Simulation summary

- Mg2ZnO3 in Cmc2_1, no. 36, vanadium on the magnesium site: r2SCAN with HSE06 band edges (remark: further charges may be stable) emission FWHM at room temperature for electron capture in charge state +2 0.74 eV